Formula & Symmetry & System & Functional & Remark & Highest Γ-point phonon frequency [cm-1] \\
\hline
magnesium selenide & P4$_{2}$/mnm & at a pressure of 3 GPa & PBEsol & without LO-TO splitting & 330 \\